Calculated properties

Task: estimate the r2SCAN+rVV10 + harmonic transition-state theory on rescaled rev-vdW-DF2 geometries and vibrations result for outward diffusion of N at the Si-terminated IrSi(011) surface (axes b < a < c, the most weakly bound atom of an adsorbed layer of 5.1 N atoms/nm² (4 per cell), with the others left on the surface, from its most stable site 2.15 to 4.3 Å deep to that up to 2.15 Å deep) (remark: not checked against measurements; the layer reconstructs the surface, and other reconstructions may be lower; a whole plane shifted sideways, so it may depend on the slab's size).
Answer: log10 of the rate constant in s⁻¹ (200 °C) -9.0, log10 of the rate constant in s⁻¹ (300 °C) -5.1 and log10 of the rate constant in s⁻¹ (400 °C) -2.4

Task: estimate the HSE06 on r2SCAN+rVV10 geometries result for non-polar orthorhombic (Pbcn) HfO2 with La on 6.25% of the cation sites and compensating vacancies on 1.56% of the O sites, with the dopants filling adjacent cation planes in turn, normal to the polar phase's b axis (stress-free, Hf30La2O63 cell) (remark: not checked against measurements).
Answer: computed band gap (counting any defect levels) 5.2 eV

Q: What does ωB97X-D3(BJ) give for SiF2(CH3)2 + HF → SiF3CH3 + CH4 (gas-phase protonolysis)?
A: The activation entropy at 298 K and 1 bar (from separated reactants, singlet path) is -143.8 J/(mol K) and the zero-point contribution to the activation enthalpy (from separated reactants, singlet path) is 0.8 kJ/mol.

Q: What does rev-vdW-DF2 give for solid Hf(hmds)2(NMe2)Cl (molecular crystal, space group P21/c, 8 formula units per primitive cell, hypothetical packing copied from the Zr analogue)?
A: The mean Hf-Cl bond length is 2.404 Å, the mean Hf-N bond length is 2.040 Å, the shortest intermolecular H-H contact is 2.14 Å, the shortest intermolecular Cl-H contact is 2.81 Å and the shortest intermolecular C-C contact is 3.40 Å.

Task: estimate the RPBE on r2SCAN geometries result for dissolved Sn in HfC (Fm-3m) (rich limits set by the pure elements or spontaneous vacancies, ignoring other compounds) (remark: the same calculation in r2SCAN missed its lab check; this route is in doubt).
Answer: equilibrium activation energy of diffusion by Hf vacancies, from its most stable site (Hf-rich) 11.30 eV and equilibrium activation energy of diffusion by Hf vacancies, from its most stable site (C-rich) 10.18 eV

Q: What does r²SCAN give for Zr at the coincidence interface of Rh(111) with O-terminated α-quartz SiO2(0001) (substituting for Rh 1.4 Å from the interface plane, towards the SiO2, one solute atom per 0.81 nm², matched at 13:4 surface cells, rotated by 13.9°, SiO2 strained by -1.5% and -1.5%) (remark: not checked against measurements; an idealized interface, with no sites tried inside the SiO2)?
A: The segregation energy from a substitutional site in bulk Rh (negative if bound) is -3.61 eV.

Q: What does r2SCAN on HSE06 geometries give for interstitial Co in diamond-cubic Ge (Fd-3m) (at the measured lattice, charge +1, spin 1, about Td symmetry, nucleus: Co with 10 Ge at 2.52 to 2.85 Å, part of the defect and with the most spin) (remark: transition-metal guests' couplings missed their lab check; the orbital term is left out, and may be large; in a test radical the isotropic part was over 25% off the all-electron value)?
A: The isotropic ⁵⁹Co hyperfine coupling a is -73.9 MHz and the axial ⁵⁹Co hyperfine coupling b (A∥ = a + 2b) is 0.00 MHz.

Q: What does transition-state theory on ωB97M-V//r2SCAN+rVV10 give for the reaction Si-H* + AlCl3 → Si-AlCl2* + HCl (ligand exchange on a hydrogen-ended surface) on Si0.5Ge0.5(100)-(2×1), with one H on each dimer atom (1.22 nm² cell) (remark: not checked against measurements; one random arrangement of the alloy; the products lie above the transition state)?
A: The log10 of the rate of crossing the barrier in s⁻¹ (from the gas at 1 Torr, per free site, 100 °C) is -10.1, the log10 of the rate of crossing the barrier in s⁻¹ (from the gas at 1 Torr, per free site, 200 °C) is -7.6, the log10 of the rate of crossing the barrier in s⁻¹ (from the gas at 1 Torr, per free site, 300 °C) is -5.9, the log10 of the rate of crossing the barrier in s⁻¹ (from the gas at 1 Torr, per free site, 400 °C) is -4.7, the log10 of the rate constant of crossing the barrier in s⁻¹ (from the adsorbed state, 100 °C) is -9.3 and the log10 of the rate constant of crossing the barrier in s⁻¹ (from the adsorbed state, 200 °C) is -4.6.

Q: What does HSE06 on r2SCAN geometries give for an O atom (bonded to 2 In, 1 Ga and 1 Zn; 3.32 Å from the defect) at interstitial H (charge +1; as a hydroxyl; nearest metals Zn at 2.4 Å, Zn at 2.4 Å, In at 2.5 Å, In at 2.6 Å and Ga at 2.7 Å) in amorphous oxide with a metal composition of In:Ga:Zn = 2:1:2 (remark: such values missed their lab check; a learned potential made the glass)?
A: The quadrupole coupling C_Q of ¹⁷O is 4.01 MHz.

Task: estimate the DFT-LDA result for vacancy-compensated HfO2:Y (space group P42/nmc, 12.5 at.% Y on a cation basis, 3.12% of O sites empty, dopants successively filling neighboring cation planes ⊥ b of the polar phase) (stress-free, Hf28Y4O62 cell) (remark: not checked against measurements; the tetragonal cell is distorted, and is tetragonal only on average).
Answer: mean optical permittivity 5.04

Q: What does HSE06-D3(BJ)//r2SCAN+rVV10 give for the ligand transfer F* + In(CH3)3 → CH3* + InF(CH3)2, which hands CH3 to a top Al atom (originally bonded to 5 F) on α-AlF3(01-12) (CN = 5 site) (1.92 nm² cell) (remark: not checked against measurements)?
A: The adsorption energy before reaction (negative if bound) is -1.73 eV, the reaction energy (from the separated reactants to the separated products) is 1.54 eV, the reaction energy (from the separated reactants to the adsorbed products, before desorption) is -1.18 eV and the desorption energy of the gaseous product is 2.72 eV.

Task: estimate the LDA on r2SCAN+rVV10 geometries result for an orthorhombic (Pca2_1) ZrO2(001) ferroelectric capacitor with W(110) electrodes at zero bias (8 cation planes thick, bcc W strained to fit the film, abrupt single-domain model, polarization counted from cubic fluorite, with 1/2 O removed and 1/2 F added for each outermost cation at its top interface, polarized away from the top interface) (remark: not checked against measurements; includes any change in the interface's reconstruction).
Answer: energy change from the stoichiometric interface (relative to O2 and F2 at 0 K, uncorrected) 0.55 eV per O replaced

Task: estimate the harmonic transition-state theory on r2SCAN+rVV10//rev-vdW-DF2 result for Co(CH3N(CH3)CH2CHN(CH3)CH3)Cl2* → CoCl2* + CH3N(CH3)CH2CHN(CH3)CH3* on the Si-terminated CoSi2(111) surface (remark: the same calculation in rev-vdW-DF2 missed its lab check on barriers; a bond is so stretched that an adsorbate may be little more than its pieces).
Answer: log10 of the forward rate constant in s⁻¹ (200 °C) 10.9, log10 of the forward rate constant in s⁻¹ (300 °C) 11.5 and log10 of the forward rate constant in s⁻¹ (400 °C) 11.9

Q: What does HSE give for Pt on Al's site in wurtzite AlN (P63mc) (net spin 1 μB at charge +2 and 2 μB at charge +1)?
A: The transition level above valence band (+2/+1) is 0.67 eV and the transition level below conduction band (+2/+1) is 4.93 eV.

Task: estimate the PBEsol on rescaled r2SCAN geometries result for one additional F atom incorporated in an amorphous Hf41Si11N48 matrix (in one cell, at the highest saddle of the easiest endless path, with nearby atoms Si 1.79, Hf 2.09, N 2.66 Å away, without zero-point energy) (remark: not checked against measurements; for H in metallic glasses such barriers are mostly above the measured ones; a learned potential made the glass).
Answer: activation energy of permeation (per atom, from F2 gas) -2.27 eV and activation energy of diffusion 3.15 eV

Q: What does DD-r2SCAN give for a N monovacancy neighboring O substituting for N (V(N)–O(N)) in β-Si3N4 (on the N site with 3 Si neighbours at a mean 1.73 Å and the N site with 3 Si neighbours at a mean 1.74 Å, net spin 0 μB at charge 0 and 1 μB at charge -1, in a metastable form at charge 0) (remark: such values missed their lab check)?
A: The relaxation energy (charge 0, from the geometry of charge -1) is 0.99 eV, the Huang Rhys factor (charge 0, from the geometry of charge -1) is 28, the effective phonon energy (charge 0, along the 0/-1 configuration coordinate) is 30 meV, the relaxation energy (charge -1, from the geometry of charge 0) is 1.33 eV, the Huang Rhys factor (charge -1, from the geometry of charge 0) is 34 and the effective phonon energy (charge -1, along the 0/-1 configuration coordinate) is 35 meV.

Task: estimate the r²SCAN result for a Ga atom (bonded to 4 O; 4.00 Å from the defect) at interstitial H (charge -1; as a hydroxyl; nearest metals Ga at 2.4 Å, Zn at 2.5 Å, Zn at 2.5 Å, Zn at 2.7 Å and Zn at 2.7 Å) in amorphous Ga-Zn oxide (Ga:Zn = 1:2) (remark: such values missed their lab check; a learned potential made the glass; metals trap two of the electrons, and in HSE06 such forms are almost never as stable as charge +1; includes a lasting rearrangement of the glass).
Answer: quadrupole coupling C_Q of ⁷¹Ga -20.7 MHz and field-gradient asymmetry η 0.55

Task: estimate the HSE result for a H interstitial neighboring Be substituting for Ga (H(i)–Be(Ga)) in monoclinic Ga2O3 (charge +1, spin 1/2, on the Ga site with 4 O at a mean 1.84 Å, about C1 symmetry, nucleus: O with 1 Be at 1.73 Å and 2 Ga at 1.93 to 2.11 Å, with the most spin).
Answer: principal ¹⁷O hyperfine value (smallest in size) 45.7 MHz, principal ¹⁷O hyperfine value (middle in size) 47.5 MHz, principal ¹⁷O hyperfine value (largest in size) -297 MHz and core-polarization part of the isotropic ¹⁷O hyperfine coupling 98.3 MHz

Q: What does r2SCAN+rVV10 give for the reaction C=C + HBr → C(Br)-CH of one molecule with one C=C bond in hydrogenated amorphous carbon (a-C:H) with 36% H (modelled as C96H54) (at one 1.34 Å bond picked as typical, with the attacked C bonded to 1 H and 2 C, and the double bond's other C to 3 C at angles of 113° and 127° to the bond) (remark: not checked against measurements; the glass is a bond-switching model)?
A: The energy of the molecule beside the bond before it reacts (relative to the free gas and the empty glass) is -0.11 eV.

Q: What does DFT-LDA give for HfO2:Ca (6.25 cat%) in the monoclinic P21/c phase with compensating V_O on 3.12% of sites (clamped to the polar phase's (111) plane at +2% biaxial strain, in its own lowest orientation, one quasi-random Hf30Ca2O62 cell) (remark: not checked against measurements)?
A: The energy relative to the polar Pca21 film is 1.5 meV per formula unit.

Task: estimate the HSE06 on r2SCAN+rVV10 geometries result for a bilayer of HfSSe (Se-Hf-S from the bottom) on HfS2 in AbC AcB stacking (sites lettered from the bottom, anions in capitals, strained to a common lattice) (remark: not checked against measurements).
Answer: valence band maximum relative to the vacuum above (at Γ) -6.257 eV, share of the valence band maximum on layer 1 from the bottom 0.00 %, share of the valence band maximum on layer 2 from the bottom 100 %, conduction band minimum relative to the vacuum above (at M) -4.846 eV, share of the conduction band minimum on layer 1 from the bottom 29 % and share of the conduction band minimum on layer 2 from the bottom 71 %

Task: estimate the PBEsol ΔSCF on r2SCAN+rVV10 geometries result for a surface Al atom (bonded to 3 O and H; 0.4 Å above the adsorbate-free surface's top heavy atom) beside intact adsorbed SiH3Cl on bare α-Al2O3(0001) (coverage 0.73 per nm²) (remark: its lab check passed, but had no case like this; partly dissociated, with a bond stretched by over 18%; at best metastable, as a reacted form is lower; a bond of the surface opens).
Answer: core-level Al 2p3/2 binding-energy shift (relative to the substrate's own line) 0.44 eV

Task: estimate the binary-encounter-Bethe (BEB) theory on G0W0 levels//ωB97X-D3(BJ) result for gaseous PtCl2(CO) (name: carbonyldichloroplatinum) (remark: not checked against measurements).
Answer: electron-impact ionization rate coefficient (Maxwellian electrons, kT = 2 eV) 3.6e-16 m³/s, electron-impact ionization rate coefficient (Maxwellian electrons, kT = 3 eV) 3.1e-15 m³/s, electron-impact ionization rate coefficient (Maxwellian electrons, kT = 5 eV) 2.1e-14 m³/s and electron-impact ionization rate coefficient (Maxwellian electrons, kT = 10 eV) 1.1e-13 m³/s

Task: estimate the DD-r2SCAN result for Al on Si's site in ZrSiO4 (I41/amd) (net spin 1 μB at charge 0 and 0 μB at charge -1) (remark: the same atoms are lower as another defect; the carrier changes its orbital on the way; such barriers missed their lab check, and real ones can be far lower).
Answer: Marcus capture barrier (hole capture at charge -1) 0.00 eV

Q: What does r2SCAN-D4//ωB97X-D3(BJ) give for the gas-phase abstraction Rh(EtCp)(CO)2 + H → Rh(cyclo[C(CHCH3)CHCHCHCH])(CO)2 + H2 (remark: the same calculation in ωB97M-V missed its lab check on transition metals' reaction enthalpies)?
A: The reaction enthalpy at 298 K is -87.0 kJ/mol.

Task: estimate the PBEsol on HSE06 geometries result for a H interstitial neighboring Ti substituting for Si (H(i)–Ti(Si)) in 4H-SiC (P63mc) (4H polytype, charge 0, spin 1/2, on the quasi-cubic site of Si, about Cs symmetry, nucleus: C with 3 Si at 1.83 to 1.85 Å and 1 Ti at 1.98 Å, 1.98 Å from the atom with the most spin, mean of 2 alike) (remark: this charge is never the stable one).
Answer: isotropic ¹³C hyperfine coupling a -6.91 MHz, axial ¹³C hyperfine coupling b (A∥ = a + 2b) -0.72 MHz and net spin on the atom (in its Voronoi cell) 0.006 electrons

Task: estimate the ωB97X-D3(BJ) result for the insertion reaction WOCl4 + GeH2 → WO(GeH2Cl)Cl3 in the gas phase.
Answer: W-Cl distance (broken bond, in the product) 3.25 Å, W-Cl Mayer bond order (broken bond, in the product) 0.14, W-Ge distance (new bond in the product) 2.58 Å, W-Ge Mayer bond order (new bond in the product) 0.83, Ge-Cl distance (new bond in the product) 2.18 Å and Ge-Cl Mayer bond order (new bond in the product) 0.95

Q: What does GGA-PBEsol give for diffusion of Si within the plane of the Σ3 (112)/[1-10] symmetric tilt GB of FCC Rh (remark: the same calculation in r2SCAN missed its lab check)?
A: The energy of the substitutional Si above the most stable state of Si there is 0.00 eV, the energy of the pair of substitutional Si and a vacancy on Rh sites above the most stable state of Si there is 1.43 eV and the energy of the Si interstitial or interstitialcy above the most stable state of Si there is 0.54 eV.

Q: What does r2SCAN on HSE06 geometries give for Al substituting for B (Al(B)) in hexagonal BN (at the measured lattice, charge -1, spin 1/2, about Cs symmetry, nucleus: N with 3 B at 1.44 to 1.50 Å, 1.5 Å from the atom with the most spin) (remark: this charge is never the stable one)?
A: The quadrupole coupling eQVzz/h of ¹⁴N is 0.81 MHz and the net spin on the atom (in its Voronoi cell) is 0.081 electrons.

Q: What does CCSD(T)//ωB97X-D3(BJ) give for the gas-phase ion-pair formation e⁻ + Y(NH2)(OEt)2 → Y(NH2)(OEt)⁺ + OEt⁻ + e⁻ (remark: not checked against measurements)?
A: The thermochemical threshold energy at 0 K is 8.73 eV.

Task: estimate the PBE0-D3(BJ)/SMD//B3LYP-D4 result for cleavage of the Si–C bond in Si(OH)3-CH3, a molecular model of low-k organosilicate glass, by the HF2⁻ ion in water (6 further explicit waters, etchant at 1 mol/L, associative path) (remark: this method missed its lab check; the change with temperature is unreliable).
Answer: log10 of the Eyring rate per bond in s⁻¹ (80 °C, 1 mol/L of etchant) -11.4

Task: estimate the RPBE-D3(0) on r2SCAN+rVV10 geometries result for one N atom on free-standing graphene with a six-atom hole (one ring) whose 6 rim atoms each carry one H (at the transition state for passing through) (remark: bonds of the sheet break open).
Answer: net spin moment 0.95 μB